Computed values

Crystal	Symmetry	Functional	Computed electronic band gap [eV]
V4SiN3	Cmcm	r2SCAN meta-GGA	0.00